Calculated properties

Compound, Symmetry, Case, Functional, Remark, Result
ScPtP, Pnma, "structure optimized with r2SCAN, axes chosen so that c > a > b", r²SCAN + Boltzmann transport with a constant mean free path, "this method missed its lab check; its Fermi surface is small, so slight doping could change this greatly; the bands' parts of the mean Hall coefficient nearly cancel, so unequal scattering could change even its sign", "low-field ordinary Hall constant at 295 K for a field applied along the a direction (positive if hole-like) 51.2 ×10⁻¹⁰ m³/C; 295 K ordinary Hall coeff. (low field, B along b, − for electrons, + for holes) 28.3 ×10⁻¹⁰ m³/C; normal Hall coefficient at 295 K in a weak magnetic field parallel to c (negative for n-type conduction) -29.3 ×10⁻¹⁰ m³/C; direction-averaged ordinary low-field Hall coefficient RH at 295 K (negative for electrons) 16.7 ×10⁻¹⁰ m³/C"
Pd3TlH, Pm-3m, r2SCAN-relaxed structure, LAK + Boltzmann transport with a constant relaxation time, the same calculation in r2SCAN missed its lab check on Hall coefficients for a constant mean free path; the mean Hall coefficient's sign depends on the scattering that is assumed, ordinary low-field Hall coefficient RH at 295 K (negative for electrons) -7.57 ×10⁻¹⁰ m³/C
Zr5Sn3N, P6_3/mcm, r2SCAN-relaxed structure, r²SCAN + SOC + Boltzmann transport with a constant relaxation time, the same calculation in r2SCAN missed its lab check on Hall coefficients for a constant mean free path, low-field ordinary Hall constant at 295 K for a field applied along the a direction (positive if hole-like) 0.150 ×10⁻¹⁰ m³/C; normal Hall coefficient at 295 K in a weak magnetic field parallel to c (negative for n-type conduction) 7.90 ×10⁻¹⁰ m³/C; direction-averaged ordinary low-field Hall coefficient RH at 295 K (negative for electrons) 2.73 ×10⁻¹⁰ m³/C
La3Pd4Si4, Immm, "r2SCAN-relaxed structure, a < b < c", r²SCAN + SOC + Boltzmann transport with a constant mean free path, the same calculation in r2SCAN missed its lab check; so anisotropic that a polycrystal's value can lie far from the mean, "low-field ordinary Hall constant at 295 K for a field applied along the a direction (positive if hole-like) 3.83 ×10⁻¹⁰ m³/C; 295 K ordinary Hall coeff. (low field, B along b, − for electrons, + for holes) 0.986 ×10⁻¹⁰ m³/C; normal Hall coefficient at 295 K in a weak magnetic field parallel to c (negative for n-type conduction) -0.861 ×10⁻¹⁰ m³/C; direction-averaged ordinary low-field Hall coefficient RH at 295 K (negative for electrons) 1.32 ×10⁻¹⁰ m³/C"
Hf5Ir3, P63/mcm, r2SCAN structure, PBEsol + Boltzmann transport with a constant mean free path, the same calculation in r2SCAN missed its lab check; so anisotropic that a polycrystal's value can lie far from the mean, low-field ordinary Hall constant at 295 K for a field applied along the a direction (positive if hole-like) 0.964 ×10⁻¹⁰ m³/C; normal Hall coefficient at 295 K in a weak magnetic field parallel to c (negative for n-type conduction) -9.13 ×10⁻¹⁰ m³/C; direction-averaged ordinary low-field Hall coefficient RH at 295 K (negative for electrons) -2.40 ×10⁻¹⁰ m³/C
TlCu2Te2, I4/mmm, r2SCAN-relaxed structure, r²SCAN + Boltzmann transport with a constant relaxation time, this method missed its lab check on Hall coefficients for a constant mean free path; the mean Hall coefficient's sign depends on the scattering that is assumed; so anisotropic that a polycrystal's value can lie far from the mean, low-field ordinary Hall constant at 295 K for a field applied along the a direction (positive if hole-like) -2.65 ×10⁻¹⁰ m³/C; normal Hall coefficient at 295 K in a weak magnetic field parallel to c (negative for n-type conduction) 2.50 ×10⁻¹⁰ m³/C; direction-averaged ordinary low-field Hall coefficient RH at 295 K (negative for electrons) -0.934 ×10⁻¹⁰ m³/C
CsCu4S3, P4/mmm, r2SCAN-relaxed structure, r²SCAN + SOC + Boltzmann transport with a constant mean free path, the same calculation in r2SCAN missed its lab check; so anisotropic that a polycrystal's value can lie far from the mean, low-field ordinary Hall constant at 295 K for a field applied along the a direction (positive if hole-like) 4.39 ×10⁻¹⁰ m³/C; normal Hall coefficient at 295 K in a weak magnetic field parallel to c (negative for n-type conduction) 7.99 ×10⁻¹⁰ m³/C; direction-averaged ordinary low-field Hall coefficient RH at 295 K (negative for electrons) 5.59 ×10⁻¹⁰ m³/C
PtSbSe, P213, r2SCAN structure, HSE06 + Boltzmann transport with a constant mean free path, the same calculation in r2SCAN missed its lab check; the mean Hall coefficient's sign depends on the scattering that is assumed, ordinary low-field Hall coefficient RH at 295 K (negative for electrons) 2.64 ×10⁻¹⁰ m³/C
CaCu4P2, P4_2/mnm, r2SCAN-relaxed structure, LAK + Boltzmann transport with a constant mean free path, the same calculation in r2SCAN missed its lab check; so anisotropic that a polycrystal's value can lie far from the mean, low-field ordinary Hall constant at 295 K for a field applied along the a direction (positive if hole-like) 1.26 ×10⁻¹⁰ m³/C; normal Hall coefficient at 295 K in a weak magnetic field parallel to c (negative for n-type conduction) -19.6 ×10⁻¹⁰ m³/C; direction-averaged ordinary low-field Hall coefficient RH at 295 K (negative for electrons) -5.71 ×10⁻¹⁰ m³/C
L12 PdCu3, -, r2SCAN-relaxed structure, r²SCAN + SOC + Boltzmann transport with a constant relaxation time, the same calculation in r2SCAN missed its lab check on Hall coefficients for a constant mean free path, ordinary low-field Hall coefficient RH at 295 K (negative for electrons) -0.917 ×10⁻¹⁰ m³/C
LaPd2Si2, I4/mmm, r2SCAN-relaxed structure, r²SCAN + SOC + Boltzmann transport with a constant relaxation time, the same calculation in r2SCAN missed its lab check on Hall coefficients for a constant mean free path, low-field ordinary Hall constant at 295 K for a field applied along the a direction (positive if hole-like) 1.58 ×10⁻¹⁰ m³/C; normal Hall coefficient at 295 K in a weak magnetic field parallel to c (negative for n-type conduction) -2.23 ×10⁻¹⁰ m³/C; direction-averaged ordinary low-field Hall coefficient RH at 295 K (negative for electrons) 0.313 ×10⁻¹⁰ m³/C
Ca5Pd2, C2/c, "relaxed using the r2SCAN functional, b the shortest axis and a the longest", PBEsol + Boltzmann transport with a constant mean free path, the same calculation in r2SCAN missed its lab check, direction-averaged ordinary low-field Hall coefficient RH at 295 K (negative for electrons) -2.76 ×10⁻¹⁰ m³/C
merenskyite (palladium ditelluride), -, r2SCAN-relaxed structure, PBEsol + Boltzmann transport with a constant mean free path, "the same calculation in r2SCAN missed its lab check; without dispersion, so weakly bound layers or chains may lie too far apart", low-field ordinary Hall constant at 295 K for a field applied along the a direction (positive if hole-like) -4.24 ×10⁻¹⁰ m³/C; normal Hall coefficient at 295 K in a weak magnetic field parallel to c (negative for n-type conduction) -4.65 ×10⁻¹⁰ m³/C; direction-averaged ordinary low-field Hall coefficient RH at 295 K (negative for electrons) -4.38 ×10⁻¹⁰ m³/C
AlB2-type CaGa2, P6/mmm, r2SCAN-relaxed structure, r²SCAN + SOC + Boltzmann transport with a constant mean free path, the same calculation in r2SCAN missed its lab check; the lattice has imaginary phonons at 295 K in one or more functionals; a component's sign depends on the scattering that is assumed, low-field ordinary Hall constant at 295 K for a field applied along the a direction (positive if hole-like) 0.092 ×10⁻¹⁰ m³/C; normal Hall coefficient at 295 K in a weak magnetic field parallel to c (negative for n-type conduction) 8.50 ×10⁻¹⁰ m³/C; direction-averaged ordinary low-field Hall coefficient RH at 295 K (negative for electrons) 2.90 ×10⁻¹⁰ m³/C
hcp rhenium, -, -, PBEsol + Boltzmann transport with electron-phonon scattering, the same calculation in r2SCAN missed its lab check on Hall coefficients for a constant mean free path; the lattice has imaginary phonons at 295 K in one or more functionals, low-field ordinary Hall constant at 295 K for a field applied along the a direction (positive if hole-like) 1.86 ×10⁻¹⁰ m³/C; normal Hall coefficient at 295 K in a weak magnetic field parallel to c (negative for n-type conduction) 2.28 ×10⁻¹⁰ m³/C; direction-averaged ordinary low-field Hall coefficient RH at 295 K (negative for electrons) 2.00 ×10⁻¹⁰ m³/C; phonon-limited Hall mobility at 295 K from direction-averaged transport coefficients 16 cm²/Vs
antiperovskite Y3AlC, -, r2SCAN-relaxed structure, PBEsol + Boltzmann transport with a constant relaxation time, "the same calculation in r2SCAN missed its lab check on Hall coefficients for a constant mean free path; its Fermi surface is small, so slight doping could change this greatly", ordinary low-field Hall coefficient RH at 295 K (negative for electrons) -315 ×10⁻¹⁰ m³/C
Nb7B6C3, Cmmm, "relaxed using the r2SCAN functional, a the shortest axis and b the longest", PBEsol + Boltzmann transport with a constant mean free path, the same calculation in r2SCAN missed its lab check; so anisotropic that a polycrystal's value can lie far from the mean, "low-field ordinary Hall constant at 295 K for a field applied along the a direction (positive if hole-like) -4.79 ×10⁻¹⁰ m³/C; 295 K ordinary Hall coeff. (low field, B along b, − for electrons, + for holes) -5.21 ×10⁻¹⁰ m³/C; normal Hall coefficient at 295 K in a weak magnetic field parallel to c (negative for n-type conduction) -3.60 ×10⁻¹⁰ m³/C; direction-averaged ordinary low-field Hall coefficient RH at 295 K (negative for electrons) -4.54 ×10⁻¹⁰ m³/C"
BaZn5, Cmcm, "r2SCAN-relaxed structure, c < b < a", LAK + Boltzmann transport with a constant mean free path, the same calculation in r2SCAN missed its lab check, "low-field ordinary Hall constant at 295 K for a field applied along the a direction (positive if hole-like) 6.29 ×10⁻¹⁰ m³/C; 295 K ordinary Hall coeff. (low field, B along b, − for electrons, + for holes) 5.42 ×10⁻¹⁰ m³/C; normal Hall coefficient at 295 K in a weak magnetic field parallel to c (negative for n-type conduction) -0.959 ×10⁻¹⁰ m³/C; direction-averaged ordinary low-field Hall coefficient RH at 295 K (negative for electrons) 3.58 ×10⁻¹⁰ m³/C"
LiMgPdSn, F-43m, r2SCAN structure, r²SCAN + SOC + Boltzmann transport with a constant relaxation time, the same calculation in r2SCAN missed its lab check on Hall coefficients for a constant mean free path, ordinary low-field Hall coefficient RH at 295 K (negative for electrons) 2.05 ×10⁻¹⁰ m³/C
Zr2Ni7, C2/m, "relaxed using the r2SCAN functional, a the shortest axis and b the longest", HSE06 + Boltzmann transport with a constant mean free path, the same calculation in r2SCAN missed its lab check, direction-averaged ordinary low-field Hall coefficient RH at 295 K (negative for electrons) 0.090 ×10⁻¹⁰ m³/C
A15 Mo3Al, -, r2SCAN-relaxed structure, LAK + Boltzmann transport with a constant mean free path, the same calculation in r2SCAN missed its lab check; the mean Hall coefficient's sign depends on the scattering that is assumed, ordinary low-field Hall coefficient RH at 295 K (negative for electrons) -2.06 ×10⁻¹⁰ m³/C
YPdAl, Pnma, "r2SCAN structure, axes b < a < c", PBEsol + Boltzmann transport with a constant mean free path, the same calculation in r2SCAN missed its lab check; a component's sign depends on the scattering that is assumed, "low-field ordinary Hall constant at 295 K for a field applied along the a direction (positive if hole-like) -1.08 ×10⁻¹⁰ m³/C; 295 K ordinary Hall coeff. (low field, B along b, − for electrons, + for holes) -4.31 ×10⁻¹⁰ m³/C; normal Hall coefficient at 295 K in a weak magnetic field parallel to c (negative for n-type conduction) 2.32 ×10⁻¹⁰ m³/C; direction-averaged ordinary low-field Hall coefficient RH at 295 K (negative for electrons) -1.02 ×10⁻¹⁰ m³/C"
ScCu4In, F-43m, r2SCAN-relaxed structure, HSE06 + Boltzmann transport with a constant relaxation time, the same calculation in r2SCAN missed its lab check on Hall coefficients for a constant mean free path; the mean Hall coefficient's sign depends on the scattering that is assumed, ordinary low-field Hall coefficient RH at 295 K (negative for electrons) -184 ×10⁻¹⁰ m³/C
L12 MgAg3, Pm-3m, r2SCAN-relaxed structure, HSE06 + Boltzmann transport with a constant mean free path, the same calculation in r2SCAN missed its lab check, ordinary low-field Hall coefficient RH at 295 K (negative for electrons) -0.328 ×10⁻¹⁰ m³/C
rutile tantalum dioxide, P4_2/mnm, r2SCAN-relaxed structure, LAK + Boltzmann transport with a constant relaxation time, the same calculation in r2SCAN missed its lab check on Hall coefficients for a constant mean free path; the lattice has imaginary phonons at 295 K in one or more functionals; so anisotropic that a polycrystal's value can lie far from the mean, low-field ordinary Hall constant at 295 K for a field applied along the a direction (positive if hole-like) -1.75 ×10⁻¹⁰ m³/C; normal Hall coefficient at 295 K in a weak magnetic field parallel to c (negative for n-type conduction) -5.39 ×10⁻¹⁰ m³/C; direction-averaged ordinary low-field Hall coefficient RH at 295 K (negative for electrons) -2.96 ×10⁻¹⁰ m³/C
Li13Sn5, P-3m1, r2SCAN structure, r²SCAN + SOC + Boltzmann transport with a constant mean free path, the same calculation in r2SCAN missed its lab check; so anisotropic that a polycrystal's value can lie far from the mean, low-field ordinary Hall constant at 295 K for a field applied along the a direction (positive if hole-like) 4.80 ×10⁻¹⁰ m³/C; normal Hall coefficient at 295 K in a weak magnetic field parallel to c (negative for n-type conduction) 2.65 ×10⁻¹⁰ m³/C; direction-averaged ordinary low-field Hall coefficient RH at 295 K (negative for electrons) 4.09 ×10⁻¹⁰ m³/C
NiAs-type rhodium monotelluride, -, r2SCAN-relaxed structure, PBEsol + Boltzmann transport with a constant relaxation time, the same calculation in r2SCAN missed its lab check on Hall coefficients for a constant mean free path; the mean Hall coefficient's sign depends on the scattering that is assumed, low-field ordinary Hall constant at 295 K for a field applied along the a direction (positive if hole-like) 0.651 ×10⁻¹⁰ m³/C; normal Hall coefficient at 295 K in a weak magnetic field parallel to c (negative for n-type conduction) -1.09 ×10⁻¹⁰ m³/C; direction-averaged ordinary low-field Hall coefficient RH at 295 K (negative for electrons) 0.072 ×10⁻¹⁰ m³/C
Li2RhIn, F-43m, r2SCAN structure, r²SCAN + SOC + Boltzmann transport with a constant mean free path, the same calculation in r2SCAN missed its lab check; the mean Hall coefficient's sign depends on the scattering that is assumed, ordinary low-field Hall coefficient RH at 295 K (negative for electrons) -0.365 ×10⁻¹⁰ m³/C
SrAl2Ge2, P-3m1, r2SCAN structure, PBEsol + Boltzmann transport with a constant mean free path, "the same calculation in r2SCAN missed its lab check; it has a gap, or nearly one, in some functional, so may be no metal; the mean Hall coefficient's sign depends on the scattering that is assumed; so anisotropic that a polycrystal's value can lie far from the mean", low-field ordinary Hall constant at 295 K for a field applied along the a direction (positive if hole-like) -12.2 ×10⁻¹⁰ m³/C; normal Hall coefficient at 295 K in a weak magnetic field parallel to c (negative for n-type conduction) -15.5 ×10⁻¹⁰ m³/C; direction-averaged ordinary low-field Hall coefficient RH at 295 K (negative for electrons) -13.3 ×10⁻¹⁰ m³/C
Nb3Al2C, P4_132, r2SCAN-relaxed structure, PBEsol + Boltzmann transport with a constant mean free path, the same calculation in r2SCAN missed its lab check, ordinary low-field Hall coefficient RH at 295 K (negative for electrons) -14.4 ×10⁻¹⁰ m³/C
D022 TaPd3, I4/mmm, r2SCAN structure, r²SCAN + SOC + Boltzmann transport with a constant mean free path, the same calculation in r2SCAN missed its lab check, low-field ordinary Hall constant at 295 K for a field applied along the a direction (positive if hole-like) 1.75 ×10⁻¹⁰ m³/C; normal Hall coefficient at 295 K in a weak magnetic field parallel to c (negative for n-type conduction) 1.61 ×10⁻¹⁰ m³/C; direction-averaged ordinary low-field Hall coefficient RH at 295 K (negative for electrons) 1.70 ×10⁻¹⁰ m³/C
SrCd2Ga2, I4/mmm, r2SCAN-relaxed structure, LAK + Boltzmann transport with a constant relaxation time, the same calculation in r2SCAN missed its lab check on Hall coefficients for a constant mean free path, low-field ordinary Hall constant at 295 K for a field applied along the a direction (positive if hole-like) 0.682 ×10⁻¹⁰ m³/C; normal Hall coefficient at 295 K in a weak magnetic field parallel to c (negative for n-type conduction) -0.355 ×10⁻¹⁰ m³/C; direction-averaged ordinary low-field Hall coefficient RH at 295 K (negative for electrons) 0.336 ×10⁻¹⁰ m³/C